Computed values

Q: What does r2SCAN+rVV10 give for a shorted metal-ferroelectric-metal structure of Pca2_1 ZrO₂(001) with Mo(110) as top and bottom electrodes (8 cation planes thick, bcc Mo strained to fit the film, abrupt single-domain model, polarization counted from cubic fluorite, with 1/2 O removed for each outermost cation at its top interface, polarized toward the top interface, at the interface that the polarization points toward) (remark: not checked against measurements; the film reconstructed here)?
A: The density of atomic contacts across the interface between film-side O and electrode-side Mo is 6.3 per nm², the minimum distance between O in the film and Mo in the electrode is 2.15 angstrom, the interatomic distance averaged over O(film)···Mo(electrode) contacts is 2.21 angstrom, the density of atomic contacts across the interface between film-side Zr and electrode-side Mo is 28.8 per nm², the minimum distance between Zr in the film and Mo in the electrode is 2.70 angstrom and the interatomic distance averaged over Zr(film)···Mo(electrode) contacts is 3.18 angstrom.